* Rh in No. 225, interstitial O paired with Ti substituting for Rh, 108-site supercell, pair separation 3.19 Å, 2 common host neighbors, O coordinated by 4 Rh: r²SCAN shortest oxygen-rhodium distance 1.91 angstrom